Simulation summary

LDA gives the hafnium tungsten molybdenum carbide HfWMoC₂ [R3m] an electronic density of states near the Fermi level (within about 0.2 eV) of 0.669 states/eV per atom.